r2SCAN+rVV10 run on MoO2Cl2 on the pristine bixbyite In2O3 (111) surface, adsorbed as the whole molecule, 0.56 per square nanometre (remark: at best metastable, as a reacted form is lower in r2SCAN+rVV10) finished: shortest bond from adsorbate Cl to surface In = 2.59 Å, shortest bond from adsorbate O to surface In = 2.31 Å, shortest bond from adsorbate Mo to surface O = 2.00 Å, largest change in Mo-Cl bond length on adsorption = 0.289 Å, largest change in Mo-O bond length on adsorption = 0.061 Å